Simulation summary

| formula | space group | case | theory | remark | result | experiment |
|---|---|---|---|---|---|---|
| TaPd2 | Immm | Ti substituting for Ta, 1 in 9 | vdW-DF2 | - | mean density of states in a window of roughly ±0.4 eV centred on EF 0.676 states/eV per atom | - |
| rhombohedral Cu2SnBr6 | R-3 | two-dimensional (2D) nanosheet, 2 layers | rVV10 | - | cleavage energy 0.32 J/m^2 | - |
| orthorhombic Ca5MgGa2 | Fmmm | neutral Ga-on-Ca antisite defect (14-fold site), 32-atom cell, from the pure elements | r2SCAN+rVV10+SOC | - | ΔEf 0.14 eV | - |
| monoclinic Mn2Fe5Ni3 | P2/m | neutral Ni-on-Mn antisite defect, 40-atom cell | PBEsol | doubtful | mean density of states in a window of roughly ±0.4 eV centred on EF 1.062 states/eV per atom; spin polarisation near the Fermi level -6.46 %; net μ_spin per cell 36.85 μ_B; largest local magnetic moment (spin contribution) 2.490 μ_B | - |
| rhombohedral Al2AsSb | R-3m | - | AM05 | - | mean density of states in a window of roughly ±0.4 eV centred on EF 0.362 states/eV per atom | - |
| In3AlN2P2 | Amm2 | - | r2SCAN | - | a 3.697 Å; b-axis lattice constant 7.654 Å; c 10.60 Å | - |
| monoclinic CsRbPdSe2 | C2/m | - | HSE06 | - | V/N 31.4 A^3/atom | - |
| Hf5GaSb3 | P63/mcm | - | r2SCAN | - | a 8.584 Å; c 5.760 Å | a = 8.475, c = 5.719 Å (hexagonal) |